Simulation summary

formula; space group; case; method; remark; result
Mg2TiGeO6; R3; +0.8% strain applied along the [0001] axis; rigid-ion Morse (force field); -; mean atomic volume 10.3 A^3/atom
InAl3Se6; Cm; -; DFT (r2SCAN); doubtful; harmonic mean of the directional hole effective masses 0.916 m0